DFT results

Formula; Space group; Case; Functional; Remark; Result
aqueous conversion of [Pb(C6H5N3)(H2O)4]²⁺ (roughly square pyramidal, singlet, ligand bound by 1 ring N, protonated at ring N) to [Pb(C6H5N3)(H2O)3]²⁺ (seesaw, singlet, ligand bound by 1 ring N, protonated at ring N); -; "balanced by liquid water; ligand, in any protonation state: benzotriazole"; PBE0-D3(BJ)/SMD//B3LYP-D4 with no outer waters; not checked against measurements; standard Gibbs energy change at 25 °C 0.7 kJ/mol
gas-phase reaction PtF6 → PtF5 + F; -; -; rev-vdW-DF2//PBE0-D3(BJ); "not checked against measurements; spin-orbit coupling is treated only roughly"; reaction enthalpy at 298 K 298.4 kJ/mol
Ca₅Pt₂; C2/c; structure optimized with r2SCAN, axes chosen so that a > c > b; HSE06 + Boltzmann transport with a constant mean free path; not checked against measurements; "transverse orbital magnetoresistance Δρ/ρ (averaged over three axes, with field times mean free path at 100 T nm) 4.0 %; transverse orbital magnetoresistance Δρ/ρ (averaged over three axes, with field times mean free path at 1000 T nm) 85 %; longitudinal orbital magnetoresistance Δρ/ρ (averaged over three axes, with field times mean free path at 100 T nm) 2.5 %; longitudinal orbital magnetoresistance Δρ/ρ (averaged over three axes, with field times mean free path at 1000 T nm) 49 %"
amorphous mixed oxide of indium, gallium and zinc in the atomic proportions 10:1:1; -; O atom (bonded to 2 In and 1 Ga at 1.82 to 2.10 Å), undefected host, quenched structure no. 2; HSE06 on r2SCAN geometries; "such values missed their lab check; a learned potential made the glass"; quadrupole coupling C_Q of ¹⁷O 5.43 MHz
gaseous NCl; -; name: nitrogen monochloride; ωB97X-D3(BJ); -; "zero-point energy 0.054 eV; harmonic wavenumber 870 cm-1"
aqueous cleavage of the Si-Cl bond of Si(OSiH3)2(OH)-Cl (a cluster model of SiO2 with leftover Cl) by HF; -; 3 additional explicit H₂O, etchant at 1 mol L⁻¹, associative reaction path; ωB97M-V/C-PCM//B3LYP-D4; "this method missed its lab check; in ωB97M-V/SMD it lies below a neighboring minimum, so is no barrier from that side"; Gibbs energy of the second transition state relative to the separated reactants (Si-Cl breaks, 25 °C) 27.4 kJ/mol
copper; Fm3̄m; substitutional-interstitial F-O pair (F on the Cu site), periodic simulation cell of 108 sites; r2SCAN; "not checked against measurements; the interaction reaches far, so further shells and periodic images may matter"; binding energy (of the most stable configuration found, positive if they attract) 0.765 eV
Ir(cyclo[C(CHCH3)CHCHCHCH])(chd) adsorbed on Ir(111); -; chd: 1,3-cyclohexadiene; rev-vdW-DF2; this method missed its lab check; formation energy (against Ir(s), CH4(g) and H2(g)) 10.42 eV
amorphous mixed oxide of indium, gallium and zinc in the atomic proportions 5:1:6; -; "O atom (bonded to 4 In; 3.82 Å from the defect) at an O vacancy holding two H (charge 0; as two H on metals; the missing O was bonded to 1 In, 1 Ga and 1 Zn; nearest metals Zn at 1.9 Å, Ga at 1.9 Å, In at 2.3 Å, Zn at 3.4 Å and Zn at 3.5 Å)"; r2SCAN; "such values missed their lab check; a learned potential made the glass"; "quadrupole coupling C_Q of ¹⁷O 2.00 MHz; field-gradient asymmetry η 0.58"
polar orthorhombic (Pca21) ZrO2 with Ce on 6.25% of the cation sites; -; stress-free, one quasi-random Zr30Ce2O64 cell, uniform polarization reversal through the tetragonal structure; r2SCAN+rVV10; "this method missed its lab check; real films switch at far lower fields"; "intrinsic coercive field from the path's steepest slope (forward) 8.9 MV/cm; intrinsic coercive field from the path's steepest slope (backward) 8.6 MV/cm"
wurtzite ZnS containing 16.7 at.% calcium relative to total cations; -; zero stress, one Zn₄₀Ca₈S₄₈ special quasirandom structure (SQS), single-domain; r2SCAN+rVV10; "not checked against measurements; functionals disagree widely"; piezoelectric constant e33 0.85 C/m²
dissociation of adsorbed AlH(Me-amd) into adsorbed AlH and adsorbed Me-amd on Rh(111); -; Me-amd: N,N'-dimethylacetamidinate; r2SCAN+rVV10//rev-vdW-DF2; "the same calculation in rev-vdW-DF2 missed its lab check; DFT didn't follow the whole path; the slab's lower magnetic state isn't used"; activation barrier from the adsorbed reactant 0.80 eV